Simulation summary

formula	space group	functional	result
CrRu₂	C2/m, No. 12	DFT-r2SCAN	first-neighbor distance r(Cr–Ru) 2.58 Å; shortest Ru–Ru distance 2.62 Å
LaNiRhAl₂	P4/nmm, No. 129	DFT-r2SCAN	first-neighbor distance r(Ni–Al) 2.46 Å; first-neighbor distance r(Rh–Al) 2.47 Å; first-neighbor distance r(La–Rh) 3.23 Å